Calculated properties

[PBEsol] α-cristobalite SiO2(101) surface with 4.9 single silanol groups per nm², band of the O-H stretch of hydrogen-bonded OH bonded to Si (the higher in wavenumber of 2 such; one mode per cell) at the reacting site after the step O-SiMe3* + SiH2(NEt2)2 → O-SiH2(NEt2)* + SiMe3(NEt2) (earlier: SiMe3(NMe2) binds at O-H and loses NMe2 as HNMe2), 1.6 nm² per periodic cell (remark: the product may have lower forms): mean length of the bonds involved in the stretch = 0.997 Å